LAK on r2SCAN geometries predicts that a Ga atom (bonded to 4 O; 3.90 Å from the defect) at interstitial H (charge -1; as a hydroxyl; nearest metals In at 2.6 Å, In at 2.7 Å, Ga at 2.8 Å, In at 2.8 Å and In at 3.0 Å) in amorphous InGaZnO4 (cooled at 270 K/ps) (remark: such values missed their lab check; a learned potential made the glass; metals trap two of the electrons, and in HSE06 such forms are almost never as stable as charge +1; includes a lasting rearrangement of the glass) has a C_Q(⁷¹Ga) of 14.7 MHz.